Computed values

| Crystal | Symmetry | System | Method | Remark | Result |
|---|---|---|---|---|---|
| Mg3Y3Pd2Au (10-10) | P-62m, no. 189 | 19.3 Å thick film | mBEEF | - | near-Fermi-level density of states (DOS, window half-width ≈ 0.2 eV) 0.795 states/eV per atom |
| YbNi2P2 | I4/mmm | (100) surface, 11.5 Å film | HISS | doubtful | near-Fermi-level density of states (DOS, window half-width ≈ 0.2 eV) 0.280 states/eV per atom |
| Nb6FeAs2 | P-62m, no. 189 | - | optB88-vdW | - | near-Fermi-level density of states (DOS, window half-width ≈ 0.2 eV) 0.767 states/eV per atom |
| TaMn2B4 (0 1 0) | Immm, no. 71 | 7.8 Å thick film | DFT-HSE06 | - | near-Fermi-level density of states (DOS, window half-width ≈ 0.2 eV) 0.246 states/eV per atom; near-EF spin polarization 1.98 %; maximum site-projected spin moment 3.474 μ_B |
| SrNiCuSi | P-6m2, no. 187 | - | HISS | - | near-Fermi-level density of states (DOS, window half-width ≈ 0.2 eV) 0.353 states/eV per atom |
| Sc3GaO | Cmcm, no. 63 | - | r2SCAN+D3(BJ)-ATM | - | near-Fermi-level density of states (DOS, window half-width ≈ 0.2 eV) 0.655 states/eV per atom |
| ordered Ta0.25Nb0.75Ru | P4/mmm, no. 123 | - | DFT-PBEsol | - | near-Fermi-level density of states (DOS, window half-width ≈ 0.2 eV) 0.914 states/eV per atom; Voigt–Reuss–Hill shear modulus 79.41 GPa; Young's modulus E in the Hill approximation 215.4 GPa; C11 404.8 GPa; C12 156.0 GPa; C13 196.8 GPa |
| Sc6MnAs2 | - | slab model of the (10-10) surface, about 12 Å thick, orientation given in the ordered crystal's axes, with titanium in place of the outermost scandium | DFT-r2SCAN | - | near-Fermi-level density of states (DOS, window half-width ≈ 0.2 eV) 0.494 states/eV per atom; near-EF spin polarization 8.07 %; maximum site-projected spin moment 2.578 μ_B |
| In2Cu2Sn | C2/c, no. 15 | - | DFT-HSE06 | - | near-Fermi-level density of states (DOS, window half-width ≈ 0.2 eV) 0.288 states/eV per atom |
| La3Pt2Ge4 (0 1 0) | C2/m, no. 12 | 8.7 Å thick film | r2SCAN+D3(BJ)-ATM | - | near-Fermi-level density of states (DOS, window half-width ≈ 0.2 eV) 0.721 states/eV per atom |
| Y5Bi4Se (1 1 0) | I4/m, no. 87 | 13.7 Å thick film | DFT-HSE06 | - | near-Fermi-level density of states (DOS, window half-width ≈ 0.2 eV) 0.221 states/eV per atom |
| ZrMoGe (0 0 1) | Pnma, no. 62 | 12.4 Å thick film | r2SCAN+SOC | - | near-Fermi-level density of states (DOS, window half-width ≈ 0.2 eV) 0.575 states/eV per atom |
| PdAuIn2 (10-10) | P-3m1, no. 164 | 7.3 Å thick film | DFT-r2SCAN | - | near-Fermi-level density of states (DOS, window half-width ≈ 0.2 eV) 0.446 states/eV per atom |
| BaRhIn2 | - | (001) film, about 8 Å thick | DFT-r2SCAN | - | near-Fermi-level density of states (DOS, window half-width ≈ 0.2 eV) 0.479 states/eV per atom |
| Ni3CuAl2 (1 1 0) | P4/mmm, no. 123 | 4.1 Å thick film | MS-B86bl | - | near-Fermi-level density of states (DOS, window half-width ≈ 0.2 eV) 0.519 states/eV per atom |
| PdCu5Zn6 | Cmmm | (010) surface, 11.4 Å film | DFT-r2SCAN | - | near-Fermi-level density of states (DOS, window half-width ≈ 0.2 eV) 0.352 states/eV per atom |